Calculated properties

Compound  Space group  System  Functional  Remark  Result
Ru65C35 in the amorphous state  -  prepared by melt quenching, static atoms  LDA + Kubo-Greenwood on PBEsol geometries  the same calculation in r2SCAN missed its lab check on glasses; some light atoms bonded to each other; not fully relaxed; a learned potential made the glass  ρ_res 131 μΩ cm
AlIr  Pm-3m, #221  antisite disorder, chemical long-range order 0.51 on a scale from 0 for random to 1 for ordered, stationary atoms, mean over directions  LDA + Kubo-Greenwood on PBEsol geometries  not checked against measurements; spin-orbit coupling, which is left out, would probably raise it; the lattice partly rebuilt itself on relaxing; a cell changed shape, which a film might not allow; not fully relaxed  ρ_0 208 μΩ cm